Calculated properties

We ran rev-vdW-DF2 on W3MoSe6Te2 (P3m1) (+1.5% biaxial strain in the (0001) plane) and found that its computed smallest valence-to-conduction band gap at the same k-point is 0.995 eV.